Simulation summary

MoLa3O7 [P2_12_12_1, orthorhombic] | r²SCAN+U | isochoric specific heat at 298 K 0.361 J/(g K)
Ge2O3 [R-3, rhombohedral] | r²SCAN+rVV10 | isochoric specific heat at 298 K 0.476 J/(g K)
GaNa3B4O9 [P2_1/m, monoclinic] | DFT-r2SCAN | isochoric specific heat at 298 K 0.788 J/(g K)
PtSrTeO6 [P312, trigonal] | DFT-r2SCAN | isochoric specific heat at 298 K 0.327 J/(g K)
BiCr3(BO3)4 [R32] | r²SCAN+U | isochoric specific heat at 298 K 0.512 J/(g K)
LaBiO4 [C2/c] | DFT-r2SCAN | isochoric specific heat at 298 K 0.297 J/(g K)
coesite (SiO2) | DFT-r2SCAN | isochoric specific heat at 298 K 0.732 J/(g K)
arsenopyrite-type FeAsSe | DFT-r2SCAN | isochoric specific heat at 298 K 0.321 J/(g K)
Mn2MgS4 [P2/m, monoclinic] | DFT-r2SCAN | isochoric specific heat at 298 K 0.598 J/(g K)
Ba3Bi2P4O16 [C2/c, monoclinic] | DFT-r2SCAN | isochoric specific heat at 298 K 0.362 J/(g K)
Ag3K3As2 [R-3m, rhombohedral] | r²SCAN+rVV10 | isochoric specific heat at 298 K 0.328 J/(g K)
Mo2TaO8 [Cm, monoclinic] | r²SCAN+U | isochoric specific heat at 298 K 0.406 J/(g K)
Al4MnZnSe8 [P-4, tetragonal] | r²SCAN+rVV10 | isochoric specific heat at 298 K 0.369 J/(g K)
Y2BaSe4 [Pnma, orthorhombic] | r²SCAN+rVV10 | isochoric specific heat at 298 K 0.267 J/(g K)
Cd7MgO8 [P3m1, trigonal] | DFT-r2SCAN | isochoric specific heat at 298 K 0.356 J/(g K)
As2Se3 [C2/m, monoclinic] | r²SCAN+rVV10 | isochoric specific heat at 298 K 0.309 J/(g K)
TiNa4O4 [P-1, triclinic] | DFT-r2SCAN | isochoric specific heat at 298 K 0.900 J/(g K)
CrCuSrS3 [P2_1/m, monoclinic] | DFT-r2SCAN | isochoric specific heat at 298 K 0.458 J/(g K)
Ti3ZrPb4O12 [I4mm, tetragonal] | DFT-r2SCAN | isochoric specific heat at 298 K 0.323 J/(g K)
AlScAg2Te4 [I-4, tetragonal] | r²SCAN+rVV10 | isochoric specific heat at 298 K 0.238 J/(g K)
Fr4Br3Cl [Pm-3m, cubic] | r²SCAN+rVV10 | isochoric specific heat at 298 K 0.170 J/(g K)
BeMgO2 [Pna2_1, orthorhombic] | DFT-r2SCAN | isochoric specific heat at 298 K 0.956 J/(g K)
Li2FeF5 [C2/c] | r²SCAN+U | isochoric specific heat at 298 K 0.995 J/(g K)
Ti3PbO7 [P2_1/m, monoclinic] | DFT-r2SCAN | isochoric specific heat at 298 K 0.455 J/(g K)
ZrZnMgO4 [Imma, orthorhombic] | DFT-r2SCAN | isochoric specific heat at 298 K 0.551 J/(g K)
BaCaAg2As2 [P-3m1] | r²SCAN+rVV10 | isochoric specific heat at 298 K 0.267 J/(g K)
M'-type TaGdO4 | DFT-r2SCAN | isochoric specific heat at 298 K 0.285 J/(g K)
CoMg14CaO16 [P4/mmm, tetragonal] | r²SCAN+U | isochoric specific heat at 298 K 0.865 J/(g K)
Mo2InBi3O12 [C2/c, monoclinic] | DFT-r2SCAN | isochoric specific heat at 298 K 0.314 J/(g K)
AgLaTe2 [P2_1/c, monoclinic] | r²SCAN+rVV10 | isochoric specific heat at 298 K 0.195 J/(g K)
SrSn2Cl6·5H2O [C2/c, monoclinic] | r²SCAN+rVV10 | isochoric specific heat at 298 K 0.651 J/(g K)
CuGaSeS [I212121] | DFT-r2SCAN | isochoric specific heat at 298 K 0.377 J/(g K)